Crystal & Space group & System & Functional & Result & measured \\
\hline
Pd5Cu & P4/mmm, No. 123 & - & GGA-PBEsol & density 11.76 g/cm3; average distance from each atom to its closest neighbor 2.665 Å; unit-cell edge length a 2.732 Å; unit-cell parameter c 11.27 Å; ⟨d⟩ from the Pd site to its 12 NNs 2.721 Å & - \\
NbAg3 & P4/nmm, No. 129 & - & r²SCAN & density 9.924 g/cm3; average distance from each atom to its closest neighbor 2.838 Å; unit-cell edge length a 2.838 Å; unit-cell parameter c 17.30 Å; ⟨d⟩ from the Nb site to its 12 NNs 2.952 Å & - \\
GaAlP2 & P63mc, No. 186 & - & r2SCAN+D3(BJ) & density 3.392 g/cm3; average distance from each atom to its closest neighbor 2.334 Å; unit-cell edge length a 3.779 Å; unit-cell parameter c 12.56 Å; avg. 1NN shell distance (P site) 2.342 Å & - \\
Hf3NbC2N2 & R-3m, No. 166 & - & r²SCAN & density 12.09 g/cm3; average distance from each atom to its closest neighbor 2.246 Å; unit-cell edge length a 3.211 Å; unit-cell parameter c 31.40 Å; ⟨d⟩ from the Nb site to its 6 NNs 2.266 Å & - \\
TaRuCuPt & Pmmm, No. 47 & - & r²SCAN & density 15.57 g/cm3; average distance from each atom to its closest neighbor 2.637 Å; unit-cell edge length a 3.588 Å; b lattice parameter 3.865 Å; unit-cell parameter c 4.158 Å; ⟨d⟩ from the Cu site to its 12 NNs 2.741 Å & - \\
TiRh7 & Fm-3m, No. 225 & -1% biaxial strain in the (110) plane & r²SCAN & density 11.71 g/cm3; average distance from each atom to its closest neighbor 2.666 Å; shortest Ti nearest-neighbour distance 2.666 Å; longest Ti bond length in the first coordination shell 2.710 Å; perpendicular strain ε_⊥ along the (110) normal 0.621 % & - \\
LiBa2CuSb2 & P-6m2, No. 187 & - & HSE & density 5.357 g/cm3; average distance from each atom to its closest neighbor 3.025 Å; unit-cell edge length a 4.747 Å; unit-cell parameter c 9.349 Å; ⟨d⟩ from the Sb site to its 3 NNs 2.741 Å & - \\
Cs2AgRhCl6 & Fm-3m, No. 225 & - & HSE & density 4.227 g/cm3; average distance from each atom to its closest neighbor 2.659 Å; unit-cell edge length a 10.27 Å; ⟨d⟩ from the Cs site to its 12 NNs 3.637 Å & - \\
Lu4InGaN2 & P-6m2 & - & r²SCAN & density 10.18 g/cm3; average distance from each atom to its closest neighbor 2.540 Å; unit-cell edge length a 3.413 Å; unit-cell parameter c 14.76 Å; ⟨d⟩ from the Lu site to its 3 NNs 2.360 Å & - \\
LaPt4ZnGa2 & R-3m, No. 166 & - & r²SCAN & density 13.15 g/cm3; average distance from each atom to its closest neighbor 2.630 Å; unit-cell edge length a 4.277 Å; unit-cell parameter c 26.88 Å; ⟨d⟩ from the Zn site to its 8 NNs 2.590 Å & - \\
cubic antiperovskite Ca3SnO & - & +1.5% biaxial strain in the (110) plane & r²SCAN & density 3.675 g/cm3; average distance from each atom to its closest neighbor 2.624 Å; shortest O nearest-neighbour distance 2.425 Å; longest O bond length in the first coordination shell 2.450 Å; perpendicular strain ε_⊥ along the (110) normal -0.539 % & - \\
MgPtO3 & P6322, No. 182 & - & HSE & density 7.765 g/cm3; average distance from each atom to its closest neighbor 2.046 Å; unit-cell edge length a 5.003 Å; unit-cell parameter c 5.276 Å; ⟨d⟩ from the Mg site to its 6 NNs 2.189 Å & - \\
YPd2P2 & P4/nmm, No. 129 & - & r²SCAN & density 7.101 g/cm3; average distance from each atom to its closest neighbor 2.533 Å; unit-cell edge length a 4.260 Å; unit-cell parameter c 9.374 Å; avg. 1NN shell distance (Pd site) 2.422 Å & - \\
CaSn2Bi2 & P63/mmc & - & r²SCAN & density 6.110 g/cm3; average distance from each atom to its closest neighbor 3.084 Å; unit-cell edge length a 4.513 Å; unit-cell parameter c 21.43 Å; ⟨d⟩ from the Sn site to its 4 NNs 3.182 Å & - \\
CuMoSe4 & P-1, No. 2 & P-1 order with 67% unlike pairs & GGA-PBEsol & density 6.861 g/cm3; average distance from each atom to its closest neighbor 2.428 Å; unit-cell edge length a 8.110 Å; b lattice parameter 8.204 Å; unit-cell parameter c 8.619 Å & - \\
PbCdSn2Se4 & P2/m & - & r²SCAN & density 6.760 g/cm3; average distance from each atom to its closest neighbor 2.960 Å; unit-cell edge length a 7.315 Å; b lattice parameter 4.232 Å; unit-cell parameter c 7.347 Å; ∠(a, c) of the conventional cell 109.5 deg & - \\
Ta7Ru & Im-3m, No. 229 & - & r²SCAN & density 16.37 g/cm3; average distance from each atom to its closest neighbor 2.825 Å; unit-cell edge length a 6.523 Å; ⟨d⟩ from the Ru site to its 8 NNs 2.825 Å & - \\
FeNi5Al2 & I4/mmm, No. 139 & - & r²SCAN & density 7.459 g/cm3; average distance from each atom to its closest neighbor 2.490 Å; unit-cell edge length a 5.131 Å; unit-cell parameter c 6.820 Å; ⟨d⟩ from the Fe site to its 12 NNs 2.515 Å & - \\
Pb4MnSe4Te & I-4, No. 82 & - & GGA-PBEsol & density 7.599 g/cm3; average distance from each atom to its closest neighbor 2.766 Å; unit-cell edge length a 11.55 Å; unit-cell parameter c 4.344 Å; ⟨d⟩ from the Pb site to its 4 NNs 2.995 Å & - \\
NaMnSi2O6 & C2/c, No. 15 & spins alternating (001) planes & r²SCAN & density 3.603 g/cm3; average distance from each atom to its closest neighbor 1.716 Å & NaMnSi2O6 (clinopyroxene, C2/c): density 3.51 g/cm³ \\
NbZn2In & P4/mmm, No. 123 & - & GGA-PBEsol & density 8.598 g/cm3; average distance from each atom to its closest neighbor 2.841 Å; unit-cell edge length a 4.050 Å; unit-cell parameter c 3.986 Å; ⟨d⟩ from the In site to its 12 NNs 2.849 Å & - \\
InS2 & P-3m1, No. 164 & - & GGA-PBEsol & density 4.912 g/cm3; average distance from each atom to its closest neighbor 2.615 Å; unit-cell edge length a 3.813 Å; unit-cell parameter c 4.805 Å; ⟨d⟩ from the S site to its 6 NNs 2.788 Å & - \\
Y3Fe2B2N3 & I4/mmm, No. 139 & spins alternating (101) planes & GGA-PBEsol & density 6.264 g/cm3; average distance from each atom to its closest neighbor 1.975 Å & - \\
K2GaH5 & P4/mmm & - & HSE & density 2.039 g/cm3; unit-cell edge length a 5.813 Å; unit-cell parameter c 3.686 Å & - \\